Computed values

Within HSE06 on r²SCAN geometries, BP (F-43m) with Si on 3.12% of the P sites (1.3×10²¹ cm⁻³) (periodic array of neutral dopants, at the undoped r2SCAN lattice, no spin-orbit coupling) (remark: this method missed its lab check) is found to have a m*_opt (holes) of 0.424 m₀ and an intraband plasma frequency of 2.09 eV.

Within LAK on r²SCAN+rVV10 geometries, antimony-doped 2H-MoTe₂ (P63/mmc) at a doping level of 5.4×10²⁰ atoms/cm³ (2.08% Te-site substitution) (layered crystal in bulk form, neutral dopant superlattice, r2SCAN+rVV10 cell parameters of the undoped host, SOC excluded) (remark: the same calculation in HSE06 missed its lab check; the mass is rough, as the band is strongly mixed; the sampled k-points may miss some valleys) is found to have a m*_opt (holes) of 1.10 m₀ and an intraband plasma frequency of 0.822 eV.